- rock salt Zn0.67Mg0.33O with uncompensated vacancies on 6.25% of the O sites, zero pressure, one Zn32Mg16O45 SQS: DFT (PBEsol) (remark: not checked against measurements) lattice parameter a 4.238 Å
- polar orthorhombic (Pca21) HfO2 with Zn on 9.38% of the cation sites and compensating vacancies on 4.69% of the O sites, stress-free, one quasi-random Hf29Zn3O61 cell: DFT (PBEsol) (remark: not checked against measurements) lattice parameter a 5.186 Å, cell parameter b 5.017 Å, unit-cell parameter c 5.050 Å
- wurtzite AlN co-doped with Ca (8.33% of cation sites) and Sn (8.33% of cation sites), zero pressure, one Al40Ca4Sn4N48 SQS: r²SCAN+rVV10 (remark: not checked against measurements) lattice parameter a 3.190 Å, unit-cell parameter c 5.090 Å
- Mg-doped polar orthorhombic Hf0.5Zr0.5O2 (Pca2₁) with Mg on 3.12% of cation sites and charge-compensating vacancies on 1.56% of O sites, (111) layer biaxially strained by -1%, one Zr16Hf15MgO63 quasirandom cell, no configurational averaging: r²SCAN+rVV10 (remark: not checked against measurements) lattice parameter a 5.219 Å, cell parameter b 5.028 Å, unit-cell parameter c 5.056 Å
- o-Hf0.5Zr0.5O2 (Pca2₁, polar) with 6.25% of O sites vacant and uncompensated, zero pressure, one Hf16Zr16O60 SQS: r²SCAN+rVV10 (remark: not checked against measurements) lattice parameter a 5.246 Å, cell parameter b 5.043 Å, unit-cell parameter c 5.020 Å
- wurtzite AlN with Ga on 8.33% of the cation sites and Y on 8.33% of the cation sites, stress-free, one quasi-random Al40Ga4Y4N48 cell: r²SCAN+rVV10 (remark: not checked against measurements) lattice parameter a 3.168 Å, unit-cell parameter c 5.052 Å
- wurtzite-structure AlN with 8.33% of its cation sites occupied by In, (0001) layer biaxially strained by -1%, one Al44In4N48 quasirandom cell, no configurational averaging: r²SCAN+rVV10 (remark: not checked against measurements) lattice parameter a 3.107 Å, unit-cell parameter c 5.065 Å
- layered hexagonal (held flat) AlN with Mg on 8.33% of the cation sites and Si on 8.33% of the cation sites, stress-free, one quasi-random Al40Mg4Si4N48 cell: DFT (PBEsol) (remark: not checked against measurements) lattice parameter a 3.310 Å, unit-cell parameter c 4.139 Å
- layered hexagonal polymorph of ZnO with its layers kept planar, epitaxial constraint: wurtzite-phase (0001), biaxial strain +1%: r2SCAN meta-GGA (remark: not checked against measurements) lattice parameter a 3.268 Å, unit-cell parameter c 4.794 Å
- Zn-doped polar orthorhombic ZrO2 (Pca2₁) with Zn on 3.12% of cation sites and charge-compensating vacancies on 1.56% of O sites, (001) layer biaxially strained by -2%, one Zr31ZnO63 quasirandom cell, no configurational averaging: r²SCAN+rVV10 (remark: not checked against measurements) lattice parameter a 5.158 Å, cell parameter b 4.957 Å, unit-cell parameter c 5.163 Å
- wurtzite AlN co-doped with Ca (4.17% of cation sites) and Ta (2.08% of cation sites), zero pressure, one Al45Ca2TaN48 SQS: HSE06 hybrid DFT (remark: not checked against measurements) lattice parameter a 3.142 Å, unit-cell parameter c 5.001 Å
- SrTiO3 perovskite, (001) epilayer with -1% biaxial strain, sp. gr. I4cm, pseudocubic a ≤ b: DFT (PBEsol) (remark: not checked against measurements) lattice parameter a 3.854 Å, unit-cell edge length b 3.854 Å, c-axis length 3.937 Å, V/Z 58.48 Å3, average bond angle at anions shared by neighboring octahedra 171.0 degrees